DFT results

r2SCAN meta-GGA run on Ir2Ni6GeSi7 in Pm finished: a = 5.197 angstrom, lattice parameter b = 3.413 angstrom, length of lattice vector c = 11.52 angstrom, crystallographic density D_x = 8.172 g cm⁻³, average nearest-neighbour interatomic distance = 2.311 angstrom, lattice parameter β (conventional cell) = 90.19 deg